Calculated properties

| Compound | System | Functional | Remark | Result |
|---|---|---|---|---|
| amorphous In-Zn-O with In:Zn = 1:5 | O atom (bonded to 1 In and 3 Zn; 2.93 Å from the defect) at an O vacancy holding one H (charge +1; as H on metal; the missing O was bonded to 2 In and 2 Zn; nearest metals Zn at 2.0 Å, In at 2.2 Å, Zn at 2.3 Å, In at 2.4 Å and In at 2.8 Å) | LAK on r2SCAN geometries | such values missed their lab check; a learned potential made the glass | ¹⁷O NMR quadrupolar coupling parameter C_Q -1.90 MHz |
| the reaction Ti(cyclo[CCHCHCHCH])* → Ti* + cyclo[CCHCHCHCH]* on Al-terminated γ-TiAl(110) precovered with 15.3 Al per nm² | 1.37 nm² cell | optB88-vdW//rev-vdW-DF2 | the same calculation in rev-vdW-DF2 missed its lab check on clean surfaces' barriers; the surface itself rearranges; the layer rearranges into a higher form than its reference, and a lower one may exist; the barrier may be far too high, as the path may not begin at the reactant's lowest pose; only an estimate, as no saddle converged | E_a from the adsorbed reactant 2.43 eV |
| CH3OH* on CO-precovered Ir(211), 9.1 CO nm⁻² | 1.09 nm² surface supercell | rev-vdW-DF2 | - | closest O(ads)–Ir(surf) contact 2.27 Å; d_max(C-H) within the adsorbate 1.10 Å; length of the C–O bond in the adsorbed state 1.45 Å; length of the O–H bond in the adsorbed state 0.99 Å |
| amorphous In-Zn-O with In:Zn = 1:1 | Zn atom (bonded to 4 O; to 5 O without the defect; 3.11 Å from the defect) at interstitial H (charge -1; as a hydroxyl; nearest metals In at 2.5 Å, In at 2.5 Å, In at 2.7 Å, Zn at 2.8 Å and In at 2.9 Å) | DFT-r2SCAN | not checked against measurements; a learned potential made the glass; it may ionize in a larger cell; metals trap two of the electrons, and in HSE06 such forms are almost never as stable as charge +1; without the cell's charged background, about 0.2 eV higher per unit of positive charge; with the core hole its sign may differ | Zn 1s binding energy shift without final-state effects, relative to the Zn average in the defect-free film -0.02 eV; initial-state chemical shift of the Zn 1s XPS binding energy from the same atom's defect-free value 0.24 eV |
| cubic Y2O3 | defect pair of substitutional Ge on the Y site and substitutional Ca on the Y site, charge +2, spin 1, on the Y site with 6 O at a mean 2.28 Å and the Y site with 6 O at a mean 2.28 Å, about C1 symmetry, nucleus: O with 4 Y at 2.21 to 2.37 Å, 6.49 Å from the atom with the most spin | DD-PBE0 on HSE06 geometries | - | isotropic ¹⁷O hyperfine constant A_iso -8.15 MHz; ¹⁷O dipolar hyperfine coupling T (A∥ = a_iso + 2T) -7.02 MHz; ¹⁷O quadrupole coupling constant -1.21 MHz; spin density integrated over the atom's Voronoi cell 0.080 electrons |
| hydroxylated α-Al2O3(1-102), with 4.1 terminal OH and 4.1 bridging OH per nm² | band of the Al-O stretch of OH bonded to Al (one mode per cell) at the reacting site before the step O-H* + SiMe3(NMe2) → O-SiMe3* + HNMe2, 1.2 nm² cell | DFT-PBEsol | - | mean internuclear distance r of the bonds taking part in the stretch 1.810 Å |
| vitreous Hf2Si2O5N2 | reaction Hf-N + H2 → Hf-H + H-N of one molecule with one Hf-N bond, product, representative 2.22 Å bond, attacked Hf with 3 O + 4 N neighbours, leaving N with 4 Hf neighbours at 94°, 112° and 113° to the bond | r2SCAN+rVV10 | a learned potential made the glass; other bonds change too; the attacked bond doesn't fully break | net charge on the attacked Hf by Bader partitioning 2.54 e; QTAIM charge of the leaving N atom -1.64 e; Bader charge on the attacking H atom of the molecule -0.54 e; Bader effective charge of the H atom that undergoes transfer 0.47 e |
| CH2CHCH adsorbed on Si-terminated IrSi(011) (axes b < a < c) precovered with 15.3 Si per nm² | 1.57 nm² cell | optB88-vdW//rev-vdW-DF2 | the same calculation in rev-vdW-DF2 missed its lab check on clean surfaces; the surface itself rearranges; an adsorbed state may be short-lived; the layer is metastable | formation energy with CH4(g) and H2(g) as reference states 2.20 eV; shift in adsorption energy vs. the clean surface (positive if weaker) -0.21 eV |